amorphous InGaZnO4 with a low mass density of 5.24 g cm⁻³, O atom (bonded to 1 In, 1 Ga and 1 Zn; 2.88 Å from the defect) at an O vacancy (charge 0; the missing O was bonded to 2 Ga and 1 Zn; nearest metals Zn at 1.5 Å, Ga at 1.5 Å, Ga at 2.6 Å, In at 3.3 Å and In at 3.8 Å) / LAK on r²SCAN geometries (remark: such values missed their lab check; a learned potential made the glass; includes a lasting rearrangement of the glass) / C_Q (e²qQ/h) of ¹⁷O: 5.08 MHz